tetragonal AgCu2PSe4 (I-42m) by r2SCAN → total magnetic moment per atom 0.00 Bohr magnetons per atom
monoclinic Ge30Sb7 (P2/m) by r2SCAN+rVV10 → shear modulus G 33 GPa, Young's modulus E 82 GPa
monoclinic Lu2Hf3N6 (C2/m) by PBEsol → bulk modulus B_0 191 GPa
hexagonal Zr2Sn (P-62m) by r2SCAN → volume 23.1 A^3/atom
monoclinic Hf2SnO5 (P2_1/c) by HSE06 → computed lowest direct bandgap 3.33 eV, computed E_gap with SO coupling 3.33 eV
tetragonal Ti4O5 (I4/m) by PBEsol → calculated density 5.10 g/cm3, energy above the convex hull of competing phases 39 meV atom⁻¹, N(E_F) 0.39 per eV per atom
hexagonal Co8Ir15Zn9 (P-6m2) by r2SCAN → largest site-resolved magnetic moment 2.13 μB, magnetisation μ_0M 0.00 T, absolute DOS spin polarization at E_F 0.00 %, energy change from FM to the most stable non-FM ordering -5 meV per magnetic atom
monoclinic CdZn3O4 (P2_1) by the study of doping limits (r2SCAN, against HSE06's band edges) → n-type pinning energy below the CBM -1.59 eV, p-type dopability limit above the valence band edge 0.19 eV
orthorhombic La2WO6 (P2_12_12_1) by r2SCAN → mean specific surface energy of the Wulff polyhedron 0.84 J/m², percentage of total facet area from the dominant form in the equilibrium morphology 31 %, flatness of the minimum-surface-energy crystal shape 1.09, elongation of the Wulff polyhedron 1.02, equilibrium morphology sphericity 0.92, nanoparticle formation energy (size 5 nm) -3.172 eV/atom
KLi8Ba15Sc8Si16 (P1) by r2SCAN+rVV10 → volume 28.4 A^3/atom
orthorhombic TiGeO4 (Pmn2_1) by r2SCAN → bulk modulus B_0 239 GPa
rhombohedral Zr2MnAl3 (R-3m) by r2SCAN → calculated density 5.03 g/cm3, energy above the convex hull of competing phases 9 meV atom⁻¹, energy of cohesion 4.77 eV/atom, N(E_F) 0.72 per eV per atom